{"formula": "amorphous In-Ga-Zn oxide (In:Ga:Zn = 10:1:1)", "case": "O atom (neighbours Ga at 2.00 Å (which has 5 O), In at 2.09 Å (5 O), In at 2.15 Å (5 O), In at 2.36 Å (6 O)), defect-free, quenched sample 6, 1 eV broadening, energy scale calibrated to ZnO's measured peak", "xc": "LAK with a full core hole on r²SCAN geometries", "remark": "not checked against measurements; a learned potential made the glass", "peak cross-section of the O K-edge absorption (1st of 2 peaks) [Mb]": 0.97, "peak cross-section of the O K-edge absorption (2nd of 2 peaks) [Mb]": 0.76}
{"formula": "reaction Al(Me-amd)Cl2* → Al(Me-amd)Cl* + Cl* on Al-terminated Ni2Al3(10-11)", "case": "Me-amd: N,N'-dimethylacetamidinate", "xc": "RPBE//rev-vdW-DF2", "remark": "this method puts whole depositions too far uphill", "reaction energy (each species adsorbed separately) [eV]": -0.68}
{"formula": "non-crystalline InGaZnO4 carrying 6.9 OH per nm² of surface", "case": "O atom (in C2H7O3Sn; bonded to C and Sn, and to In of the surface) of the adsorbed product of the step O-Sn(OMe)3* + H2O → O-Sn(OH)(OMe)2* + MeOH (earlier: Sn(OMe)4 monomer binds at O-H and loses OMe as MeOH), coverage 0.86 per nm²", "xc": "HSE06 ΔSCF on r²SCAN+rVV10 geometries", "remark": "not checked against measurements; one small patch, and a learned potential made the glass; the surface is metastable, as it has a lower form; the product may have lower forms", "core-level O 1s binding-energy shift (relative to O bonded to C and Sn in gaseous Sn(OMe)4) [eV]": -0.79}
{"formula": "F⁻ attack on SiH(OH)2-H in water with cleavage of the Si–H bond", "case": "3 further explicit waters, etchant at 1 mol/L, associative path", "xc": "ωB97M-V/C-PCM//B3LYP-D4", "remark": "this method missed its lab check", "Gibbs energy barrier at 25 °C (largest rise from the reactants or any minimum reached first) [kJ/mol]": 63.1, "log10 of the Eyring rate per bond in s⁻¹ (25 °C, 1 mol/L of etchant)": 1.7}
{"formula": "SiO2(101) (α-cristobalite, single SiOH: 4.9 nm⁻²)", "case": "Ga atom (in ClGa; bonded to Cl, and to 2 O of the surface) of the adsorbed product of the step O-GaCl2* + H → O-GaCl* + HCl (earlier: GaCl3 monomer binds at O-H and loses Cl as HCl), coverage 0.61 per nm²", "xc": "PBEsol ΔSCF on r²SCAN+rVV10 geometries", "remark": "its lab check passed, but had no case like this; its calibration, in a metal, may not carry over; the product may have lower forms; about the mean of a spin-split line", "core-level Ga 2p3/2 binding energy (from the vacuum level of the adsorbate-free surface, calibrated to one measured line) [eV]": 1123.95}
{"formula": "cubic Y2O3", "case": "(O_{i}–Hf_{Y}) defect complex, charge 0, spin 1/2, on the Y site with 6 O at a mean 2.28 Å, about C1 symmetry, nucleus: Y with 7 O at 2.24 to 2.49 Å, 2.29 Å from the atom with the most spin", "xc": "HSE06 hybrid DFT", "remark": "this charge is never the stable one", "net spin on the atom (in its Voronoi cell) [electrons]": -0.006, "net s spin on the atom (in its PAW sphere) [electrons]": -0.002, "net p spin on the atom (in its PAW sphere) [electrons]": -0.003, "net d spin on the atom (in its PAW sphere) [electrons]": -0.006, "net f spin on the atom (in its PAW sphere) [electrons]": 0.001}
{"formula": "NO_ad on the ruthenium (0001) facet already bearing Cp ligands at a surface density of 1.9 nm⁻²", "case": "1.59 nm² cell", "xc": "rev-vdW-DF2", "net Bader charge on the adsorbate [e]": -0.78, "work function change on adsorption [eV]": 0.21, "highest harmonic wavenumber of the adsorbate [cm-1]": 1326}
{"formula": "HfO2", "sg": "Pca2_1", "case": "(Ta_{Hf}–Sc_{Hf}) defect complex, charge +1, spin 1/2, about C1 symmetry, nucleus: Sc with 7 O at 2.10 to 2.30 Å, part of the defect, 2.15 Å from the atom with the most spin", "xc": "DD-PBE0 on HSE06 geometries", "remark": "the electron may be partly the host's own", "net spin on the atom (in its Voronoi cell) [electrons]": -0.011}
{"formula": "amorphous In-Ga-Zn oxide (In:Ga:Zn = 1:1:2)", "case": "In atom (bonded to 5 O; to 6 O without the defect; 2.62 Å from the defect) at two interstitial H from a split H2 (charge 0; as one H on metal and a hydroxyl; the metals nearest to either H are Zn at 1.6 Å, Zn at 2.5 Å, In at 2.6 Å, In at 2.6 Å and In at 2.8 Å)", "xc": "r2SCAN meta-GGA", "remark": "not checked against measurements; a learned potential made the glass; with the core hole its sign may differ", "initial-state In 1s binding-energy shift (relative to its element's mean in the defect-free film) [eV]": 0.10, "initial-state In 1s binding-energy shift (relative to the same atom without the defect) [eV]": 0.28}
{"formula": "Zr on Cu's site in amorphous Cu50Ta50", "case": "mean over sites", "xc": "RPBE on r²SCAN geometries", "remark": "the same calculation in r2SCAN missed its lab check; a learned potential made the glass; only 1 site gave a value; sites were chosen for an easy hop of the host's atom", "activation energy of the vacancy hop relative to Cu's own (barrier difference less binding) [eV]": -0.60}
{"formula": "beta-Ga2O3", "sg": "C2/m", "case": "(H_{i}–Ti_{Ga}) defect complex, charge +1, spin 1/2, on the Ga site with 6 O at a mean 2.00 Å, about C1 symmetry, nucleus: Ga with 6 O at 1.92 to 2.13 Å, 3.19 Å from the atom with the most spin", "xc": "HSE06 hybrid DFT", "remark": "the isotropic part lacks core polarization", "isotropic ⁶⁹Ga hyperfine coupling a [MHz]": 50.3, "axial ⁶⁹Ga hyperfine coupling b (A∥ = a + 2b) [MHz]": 0.85}
{"formula": "TeF3(OH)2⁻ (aq)", "case": "distorted square pyramidal, singlet", "xc": "B3LYP-D4/C-PCM with no outer waters", "O-H bond length of the most positive H [Å]": 0.975, "zero-point energy [kJ/mol]": 80.6, "coordination number of Te": 5}
{"formula": "a-InGaZnO (In:Ga:Zn = 1:4:1)", "case": "Ga atom (neighbours O at 1.82, 1.83, 1.85 and 1.86 Å; nearest metal Ga at 3.05 Å), defect-free, quenched sample 3", "xc": "HSE06 ΔSCF on r²SCAN geometries", "remark": "not checked against measurements; a learned potential made the glass", "core-level Ga 2p binding-energy shift (relative to its element's mean in the defect-free film) [eV]": -0.14}
{"formula": "(110) surface of tungsten carrying 0.9 F per nm² on the terrace", "case": "etch step *WOF + *F → WOF2(g) (the W is an adatom, and takes F from the terrace), 1.13 nm² cell", "xc": "RPBE//r²SCAN+rVV10", "remark": "not checked against measurements; a higher saddle may lie on the way; a structure isn't fully relaxed; its electronic state is in doubt; the open-shell product is less sure", "overall barrier (largest rise from any state to a later one, desorption included) [eV]": 3.82}
{"formula": "rutile TiO2", "sg": "P4_2/mnm", "case": "Cr_{Ti} center, charge -1, spin 3/2, about D2h symmetry, nucleus: Cr with 6 O at 1.98 to 2.00 Å, part of the defect and with the most spin", "xc": "HSE06 hybrid DFT", "remark": "transition-metal guests' couplings missed their lab check; the orbital term is left out, and may be large", "principal ⁵³Cr hyperfine value (smallest in size) [MHz]": 28.8, "principal ⁵³Cr hyperfine value (middle in size) [MHz]": 30.5, "principal ⁵³Cr hyperfine value (largest in size) [MHz]": 32.4, "core-polarization part of the isotropic ⁵³Cr hyperfine coupling [MHz]": 54.7}
{"formula": "TiSi2", "sg": "Fddd", "case": "Rh diffusing by the vacancy mechanism, starting from Rh on Si's site and a vacancy of Si, whose lowest pair has Rh moved to Ti's site, axes a < b < c", "xc": "r2SCAN meta-GGA", "remark": "this method missed its lab check", "activation energy of diffusion at a fixed vacancy concentration [eV]": 0.16}
{"formula": "one Ir atom replacing one Si atom 0.4 Å under the Si-terminated (10-12) face of NbSi2", "xc": "RPBE on rescaled rev-vdW-DF2 geometries", "remark": "the same calculation in rev-vdW-DF2 missed its lab check on pure metals", "substitution energy (Ir taken from solid Ir, Si returned to solid Si) [eV]": 0.93, "segregation energy (from the like site 4.1 Å deep, negative if this site is favored) [eV]": -0.45}
{"formula": "substitutional rhenium on an titanium site in a-Ti42Si8N50", "case": "mean over sites", "xc": "PBEsol on r²SCAN geometries", "remark": "not checked against measurements; a learned potential made the glass; the electronic state varies in some hops; sites were chosen for an easy hop of the host's atom", "barrier to hop into a neighbouring Ti vacancy [eV]": 1.62}
{"formula": "reaction HCl* → Cl* + H* on Ni-terminated δ-Ni2Si(100) (axes b < a < c) precovered with 2.9 PF3 per nm²", "case": "1.05 nm² cell", "xc": "harmonic transition-state theory on r²SCAN+rVV10//rev-vdW-DF2", "remark": "the same calculation in rev-vdW-DF2 missed its lab check on clean surfaces' barriers", "log10 of the forward rate constant in s⁻¹ (200 °C)": 12.8, "log10 of the forward rate constant in s⁻¹ (300 °C)": 12.8, "log10 of the forward rate constant in s⁻¹ (400 °C)": 12.9, "log10 of the backward rate constant in s⁻¹ (300 °C, per site at unit coverages)": 4.1}
{"formula": "gas-phase dissociation Zr(OMe)4(NCMe) → Zr(OMe)4 + MeCN", "case": "NCMe: acetonitrile", "xc": "PBE0-D3(BJ)//ωB97X-D3(BJ)", "remark": "not checked against measurements", "bond dissociation energy at 0 K [eV]": 0.26}
{"formula": "zero-bias junction of w-AlN(0001) with Ti-terminated TiN(111) on both sides", "case": "8 cation planes thick, rock-salt TiN strained to fit the film, abrupt single-domain model, with 1/3 N removed for each outermost cation at its top interface, polarized away from the top interface", "xc": "PBEsol on r²SCAN+rVV10 geometries", "remark": "not checked against measurements; sensitive to spin in the reference capacitor", "shift of the top interface's electron barrier from the stoichiometric interface's [eV]": -0.96}
{"formula": "wurtzite ZnO doped with In (8.33% of cation sites), charge-compensated by cation vacancies (4.17% of cation sites)", "case": "stress-free, one quasi-random Zn42In4O48 cell, single domain", "xc": "GGA-PBEsol", "remark": "not checked against measurements; the gap is narrow, which makes responses unsure", "piezoelectric constant e33 [C/m²]": 2.23, "piezoelectric constant e31 [C/m²]": -0.52, "piezoelectric constant e15 [C/m²]": -0.43, "piezoelectric constant e31,f of a clamped film [C/m²]": -1.95}
{"formula": "OsAl", "sg": "Pm-3m", "case": "neutral Al vacancy, rich limits set by the pure elements or spontaneous vacancies, ignoring other compounds", "xc": "optB86b-vdW on r²SCAN geometries", "remark": "not checked against measurements; the vacancy reconstructs", "formation energy (Os-rich) [eV]": 2.25, "formation energy (Al-rich) [eV]": 2.98}
{"formula": "α-Al2O3", "sg": "R-3c", "case": "C on Al's site next to Ga on Al's site, charge +3, spin 1, about C1 symmetry, nucleus: Al with 6 O at 1.83 to 2.00 Å, 3.26 Å from the atom with the most spin", "xc": "HSE06 hybrid DFT", "net spin on the atom (in its Voronoi cell) [electrons]": -0.009, "net s spin on the atom (in its PAW sphere) [electrons]": -0.003, "net p spin on the atom (in its PAW sphere) [electrons]": -0.005, "net d spin on the atom (in its PAW sphere) [electrons]": -0.001}